DFT results

formula & symmetry & case & method & remark & phonon thermal conductivity at 200 K [W m-1 K-1] & phonon thermal conductivity at 400 K [W m-1 K-1] & phonon thermal conductivity at 600 K [W m-1 K-1] \\
\hline
3C-SiC & F-43m & interstitial Fe, charge +2, no free-carrier scattering, 1e20 defects/cm³ & PBEsol (partly with r2SCAN force constants) + T-matrix and Boltzmann transport & the same calculation in r2SCAN missed its lab check on dopants that give free carriers; the defect's scattering is probably a little low; may not be converged in the phonon mesh & 351 & 183 & 128 \\
Ga1 In1 O4 Zn1 & R3m & Mg$_{\mathrm{In}}$ defect, ordered cell, q = -1, no phonon-electron scattering, n$_{def}$ = 1e20 cm⁻³, isotropic average & HSE06 (partly with r2SCAN force constants) + T-matrix and Boltzmann transport & the same calculation in r2SCAN missed its lab check on dopants that give free carriers; the defect's scattering is probably a little low; the real, disordered material conducts heat much less well & 39.1 & 16.7 & 10.6 \\
Si-I & - & Cr$_{\mathrm{i}}$ defect, charge state +1, 5 unpaired electrons, free-carrier scattering neglected, defect concentration 1 × 10²⁰ cm⁻³ & r2SCAN + T-matrix and Boltzmann transport & this method missed its lab check on dopants that give free carriers; leaves out scattering by the defect's spin or reorientation & 131 & 66.8 & 46.2 \\
β-Si$_3$N$_4$ & - & nitrogen vacancies, N 2c site on the threefold axis, +1 charge state, free-carrier scattering neglected, defect concentration 1 × 10²⁰ cm⁻³, directionally averaged & HSE06 (partly with r2SCAN force constants) + T-matrix and Boltzmann transport & the same calculation in r2SCAN missed its lab check on dopants that give free carriers; the defect's scattering is probably a little low; this method makes the pure crystal's conductivity far too high; a lower structure may have been missed; this charge state may not be the stable one & 153 & 80.4 & 55.6 \\
C & Fd-3m & interstitial Li, charge +1, no free-carrier scattering, 1e20 defects/cm³ & r2SCAN + T-matrix and Boltzmann transport & this method missed its lab check on dopants that give free carriers & 2960 & 892 & 619 \\
w-AlN & - & H$_{\mathrm{N}}$ defect, 1×10²⁰ defects per cm³, -1 charge state, spin 1/2, H relaxed to an interstitial-like position next to its vacated site, excluding scattering by free carriers, orientationally averaged & HSE06 (partly with r2SCAN force constants) + T-matrix and Boltzmann transport & the same calculation in r2SCAN missed its lab check on dopants that give free carriers; the defect's scattering is probably a little low; leaves out scattering by the defect's spin or reorientation; the change in the bonds probably reaches beyond the atoms calculated; from a small supercell, whose images affect the defect strongly; rough, as a distortion around the defect is nearly unstable & 141 & 86.0 & 65.1 \\
zincblende Ge$_{0.5}$Si$_{0.5}$ & - & Mg$_{\mathrm{Si}}$ defect, ordered cell, defect charge -2, defect density 1e20 cm⁻³, scattering by free carriers not included & HSE06 (partly with r2SCAN force constants) + T-matrix and Boltzmann transport & the same calculation in r2SCAN missed its lab check on dopants that give free carriers; the change in the bonds probably reaches beyond the atoms calculated; the real, disordered material conducts heat much less well & 71.7 & 41.6 & 31.1 \\
diamond-cubic Ge & - & substitutional vanadium atom, charge state -1, 2 unpaired electrons, free-carrier scattering neglected, defect concentration 1 × 10²⁰ cm⁻³ & PBEsol (partly with r2SCAN force constants) + T-matrix and Boltzmann transport & the same calculation in r2SCAN missed its lab check on dopants that give free carriers; leaves out scattering by the defect's spin or reorientation; from a small supercell, whose images affect the defect strongly; the host's gap nearly or wholly closes in this functional & 42.0 & 23.4 & 16.1 \\
rocksalt MgO & - & Nb$_{\mathrm{Mg}}$ defect, +3 charge state, 1 × 10²⁰ defects per cm³, excluding phonon scattering by free carriers & r2SCAN + T-matrix and Boltzmann transport & this method missed its lab check on dopants that give free carriers; the defect's scattering is probably a little low & 53.7 & 28.9 & 19.7 \\
corundum-type Ga$_2$O$_3$ & - & As$_{\mathrm{Ga}}$ defect, neutral defects, 1 × 10²⁰ cm⁻³, directionally averaged & HSE06 (partly with r2SCAN force constants) + T-matrix and Boltzmann transport & the same calculation in r2SCAN missed its lab check; may not be converged in the phonon mesh & 18.9 & 9.32 & 6.38 \\
bixbyite In$_2$O$_3$ & - & N$_{\mathrm{O}}$ defect, uncharged, spin moment 1 μ$_B$ per defect, 1e20 defects per cm³ & r2SCAN + T-matrix and Boltzmann transport & this method missed its lab check; leaves out scattering by the defect's spin or reorientation & 21.1 & 9.26 & 6.18 \\
zinc-blende AlAs & F-43m & interstitial Mg, charge +2, no free-carrier scattering, 1e20 defects/cm³ & PBEsol (partly with r2SCAN force constants) + T-matrix and Boltzmann transport & the same calculation in r2SCAN missed its lab check on dopants that give free carriers; the defect's scattering is probably a little low & 62.5 & 32.0 & 21.4 \\
zinc-blende GaAs & F-43m & K on Ga's site, charge -2, K relaxed off the site, no free-carrier scattering, 1e20 defects/cm³ & HSE06 (partly with r2SCAN force constants) + T-matrix and Boltzmann transport & the same calculation in r2SCAN missed its lab check on dopants that give free carriers; the defect's scattering is probably a little low; from a small supercell, whose images affect the defect strongly; rough, as an atom is too loosely held to be harmonic & 22.2 & 14.0 & 10.4 \\
alpha-GaN & - & As$_{\mathrm{Ga}}$ defect, q = +2, defect density 1×10²⁰ cm⁻³, without phonon-carrier scattering, orientational average & r2SCAN + T-matrix and Boltzmann transport & this method missed its lab check on dopants that give free carriers; the defect's scattering is probably a little low & 291 & 130 & 85.8 \\
c-BN & - & P$_{\mathrm{B}}$ defect, charge state +1, 1 unpaired electron, free-carrier scattering neglected, defect concentration 1 × 10²⁰ cm⁻³ & HSE06 (partly with r2SCAN force constants) + T-matrix and Boltzmann transport & the same calculation in r2SCAN missed its lab check on dopants that give free carriers; the defect's scattering is probably a little low; leaves out scattering by the defect's spin or reorientation & 997 & 384 & 300 \\
zincblende InP & F$\bar{4}$3m & S$_{\mathrm{P}}$ defect, +1 charge state, 1 × 10²⁰ defects per cm³, excluding phonon scattering by free carriers & PBEsol (partly with r2SCAN force constants) + T-matrix and Boltzmann transport & the same calculation in r2SCAN missed its lab check on dopants that give free carriers; the defect's scattering is probably a little low & 59.7 & 27.2 & 16.1 \\
zinc-blende GaSb & F-43m & Mg on Ga's site, charge -1, no free-carrier scattering, 1e20 defects/cm³ & HSE06 (partly with r2SCAN force constants) + T-matrix and Boltzmann transport & the same calculation in r2SCAN missed its lab check on dopants that give free carriers; the defect's scattering is probably a little low & 34.8 & 19.8 & 13.7 \\